First-principles data

crystal  space group  system  theory  remark  result
Ca<sub>4</sub>PtBiO  I4mm  Ca<sub>Bi</sub> (q = 0), 35-atom supercell  HISS  -  DOS near E<sub>F</sub> (about ±0.4 eV) 0.323 states/eV per atom
ZrPd<sub>6</sub>Si<sub>4</sub>  P-6m2  Pt<sub>Pd</sub> (11-fold site), sublattice concentration 1/36  GGA-PBEsol  -  DOS near E<sub>F</sub> (about ±0.4 eV) 0.395 states/eV per atom
TiCu6GeSe8  I-4m2  Te substituting for Se (next to 3 Cu and 1 Ti), 1 in 16  HSEsol  -  DOS near E<sub>F</sub> (about ±0.4 eV) 0.455 states/eV per atom
Ti6CN  P-31c  neutral N-on-C antisite, 48-atom cell  HSEsol  doubtful: the average over energy may be far from the value at the Fermi level itself, and can even change the other way  DOS near E<sub>F</sub> (about ±0.4 eV) 0.530 states/eV per atom
Nb<sub>2</sub>MoSe<sub>2</sub>Te<sub>4</sub>  P3m1  -  DFT-LDA  -  DOS near E<sub>F</sub> (about ±0.4 eV) 0.651 states/eV per atom
La2Pd2Cu  C2/m  Zn substituting for Cu, 1 in 6  HSE  -  DOS near E<sub>F</sub> (about ±0.4 eV) 0.577 states/eV per atom
LaAuAs  P3m1  C<sub>i</sub> (q = 0), 27-atom supercell  DFT-LDA  -  DOS near E<sub>F</sub> (about ±0.4 eV) 0.458 states/eV per atom
Au<sub>4</sub>AgIn<sub>3</sub>Bi<sub>2</sub>  P3m1  Sn<sub>Bi</sub> (11-fold site), sublattice concentration 1/6  SG4  -  DOS near E<sub>F</sub> (about ±0.4 eV) 0.378 states/eV per atom
ScPd<sub>2</sub>AgGa<sub>2</sub>  P-3m1  Pd<sub>Ag</sub> (q = 0), 36-atom supercell  HSE  -  DOS near E<sub>F</sub> (about ±0.4 eV) 0.336 states/eV per atom
Ba<sub>3</sub>ZrRu<sub>2</sub>O<sub>9</sub>  P6<sub>3</sub>/mmc  -  MS0  -  DOS near E<sub>F</sub> (about ±0.4 eV) 0.439 states/eV per atom
Ti<sub>6</sub>CO<sub>2</sub>  Pnnm  v<sub>C</sub> (q = 0), 36-atom supercell  r²SCAN  -  DOS near E<sub>F</sub> (about ±0.4 eV) 0.644 states/eV per atom
W<sub>2</sub>Ir<sub>3</sub>Co<sub>3</sub>  Amm2  -  BEEF-vdW  -  DOS near E<sub>F</sub> (about ±0.4 eV) 0.704 states/eV per atom; electron spin polarization in an energy window around E<sub>F</sub> -2.10 %; largest local spin magnetic moment μ<sub>spin</sub> 0.768 Bohr magnetons
Ca5Au2Sn  Fmmm  -  HSEsol  -  DOS near E<sub>F</sub> (about ±0.4 eV) 0.466 states/eV per atom
HfTiAl4  F-43m  Zn substituting for Al, 1 in 32  DFT-LDA  -  DOS near E<sub>F</sub> (about ±0.4 eV) 0.431 states/eV per atom
Ti<sub>2</sub>As  P31m  Zr<sub>Ti</sub> (12-fold site), sublattice concentration 1/18  OFR2  -  DOS near E<sub>F</sub> (about ±0.4 eV) 0.926 states/eV per atom
ScAgCuAl  F-43m  Pb substituting for Al, 1 in 8  DFT-LDA  -  DOS near E<sub>F</sub> (about ±0.4 eV) 0.375 states/eV per atom
MgLaCuGa<sub>2</sub>  I-4m2  Au<sub>Mg</sub>, sublattice concentration 1/5  GGA-PBEsol  -  DOS near E<sub>F</sub> (about ±0.4 eV) 0.519 states/eV per atom
Sc4ZrN4  I4/m  -  OFR2  -  DOS near E<sub>F</sub> (about ±0.4 eV) 0.344 states/eV per atom
Ir<sub>5</sub>Al  Cmmm  Ag<sub>Ir</sub> (site 1 of 3), sublattice concentration 1/30  HSE  -  DOS near E<sub>F</sub> (about ±0.4 eV) 0.611 states/eV per atom
Ca9In4N  P-1  neutral In vacancy, 28-atom cell  r²SCAN  -  DOS near E<sub>F</sub> (about ±0.4 eV) 0.643 states/eV per atom
Ba<sub>2</sub>Cu<sub>2</sub>CoO<sub>2</sub>S<sub>2</sub>  I4/mmm  He<sub>i</sub> (q = 0), 36-atom supercell  GGA-PBEsol  -  DOS near E<sub>F</sub> (about ±0.4 eV) 0.382 states/eV per atom; largest local spin magnetic moment μ<sub>spin</sub> 2.122 Bohr magnetons
NbFeIrNi  Pmmm  Pt<sub>Ni</sub>, sublattice concentration 1/8  r²SCAN  -  DOS near E<sub>F</sub> (about ±0.4 eV) 0.473 states/eV per atom; electron spin polarization in an energy window around E<sub>F</sub> -41.11 %; total spin moment m<sub>s</sub> of the cell 14.79 Bohr magnetons; largest local spin magnetic moment μ<sub>spin</sub> 2.566 Bohr magnetons
2H-TaSe2  P63/mmc  Pb substituting for Ta, 5.56% Pb  r2SCAN+rVV10  doubtful: the cells may differ in a second way, such as a distortion that only some of them made, so their differences needn't come from the stated change  DOS near E<sub>F</sub> (about ±0.4 eV) 0.546 states/eV per atom
TaMo2B2  P4/mbm  -  SG4  -  DOS near E<sub>F</sub> (about ±0.4 eV) 0.456 states/eV per atom